Simulation summary

Crystal & System & Functional & Remark & Relaxed vertical depth of the Cl left in or on the host, below its highest atom, negative above [Å] & Count of broken slab bonds among the remaining atoms after relaxation & Number of new slab bonds among the atoms that stay, after relaxing \\
\hline
bare (0001) surface of β-Si3N4 in a reconstructed form & one impact of a neutral 25 eV Cl atom, normal incidence, aimed 0.1 Å from the highest Si atom, along a line passing 0.10 Å from Si 0.6 Å below the top and 1.66 Å from N at the top, slab at 0 K & r²SCAN molecular dynamics & not checked against measurements; one trajectory, not a mean & -1.0 & 2 & 1 \\